{"compound": "BeO (beryllium oxide)", "space_group": "P4₂/mnm", "measured": "BeO (P63mc): band gap = 10.6 eV", "method": "DFT-HSE06", "calculated smallest direct gap [eV]": 9.232}
{"compound": "SbSeCl", "space_group": "C2/m", "system": "(100) plane strained biaxially by +3%", "method": "DFT (LDA)", "calculated smallest direct gap [eV]": 1.106}
{"compound": "InAl₂NAs₂", "space_group": "P3m1", "system": "-1.5% biaxial strain in (0001), no Poisson relaxation", "method": "r²SCANh", "remark": "doubtful: the k-mesh, or the interpolation on it, may be too coarse", "calculated smallest direct gap [eV]": 0.213}
{"compound": "CsClF₆", "space_group": "R3̄", "method": "DFT (LDA)", "calculated smallest direct gap [eV]": 3.246}
{"compound": "Ga5PAs2Sb2", "space_group": "Imm2", "method": "DFT-HSE06", "calculated smallest direct gap [eV]": 0.927, "hole mass (harmonic mean over directions) [m_e]": 0.127}
{"compound": "Na₂AuBi intermetallic", "space_group": "Cmcm", "method": "DFT-r2SCAN", "calculated smallest direct gap [eV]": 0.589}
{"compound": "CaCN₂ (calcium cyanamide)", "space_group": "P6₃/mmc", "method": "revM06", "calculated smallest direct gap [eV]": 6.136}
{"compound": "La2Pd2O5", "space_group": "P42/m", "system": "+3% shear strain between [001] and [110]", "method": "DFT-HSE06", "calculated smallest direct gap [eV]": 2.966}
{"compound": "MgSn2O5", "space_group": "Cmcm", "method": "rSCAN", "calculated smallest direct gap [eV]": 2.738}
{"compound": "Cu₂SiS₂Te", "space_group": "Imm2", "system": "at p = 4 GPa", "method": "DFT-HSE06", "calculated smallest direct gap [eV]": 1.963}
{"compound": "lithium silver sulfide (LiAgS)", "space_group": "Cmme", "method": "DSH", "calculated smallest direct gap [eV]": 4.071}
{"compound": "Na₂AsPS₄", "space_group": "P1", "method": "r²SCAN0", "calculated smallest direct gap [eV]": 3.180}